DFT results

(10-10)-plane 180° domain wall of wz-BeO, IDB* (zigzag) inversion domain wall, biaxial strain -4% normal to the polar axis by r2SCAN+rVV10 => mean bond length of Be (inside a domain) 1.606 Å, mean bond length of Be (at the wall) 1.596 Å, mean bond length of Be (at the moving wall's transition state) 1.587 Å
cell of 16 MgO formula units in the NaCl structure with 2 Be substituting for Mg, coherent (001) epilayer on VN, single SQS cell with P1 symmetry by r2SCAN+rVV10 (remark: not checked against measurements) => mean bond length of Be 1.638 Å, shortest bond of Be 1.600 Å, effective coordination number of Be 3, largest displacement of Be from its ideal site 0.72 Å, mean bond length of Mg 2.067 Å, shortest bond of Mg 1.970 Å
rock-salt MgO with 2 Be for Mg in 16 formula units, one quasi-random cell, (001) film at +1% biaxial strain, space group P1 by r2SCAN+rVV10 (remark: not checked against measurements) => mean bond length of Be 1.623 Å, shortest bond of Be 1.590 Å, effective coordination number of Be 3, largest displacement of Be from its ideal site 0.81 Å, mean bond length of Mg 2.090 Å, shortest bond of Mg 1.997 Å
oxygen-deficient Be-doped rutile TiO2 (1 Ti-site Be and 1 O vacancy in 8 f.u.), lowest-energy configuration found, zero stress, space group P1 by r2SCAN+rVV10 (remark: not checked against measurements) => mean bond length of Be 1.558 Å, shortest bond of Be 1.531 Å, effective coordination number of Be 3, largest displacement of Be from its ideal site 0.92 Å, mean bond length of Ti 1.923 Å, shortest bond of Ti 1.742 Å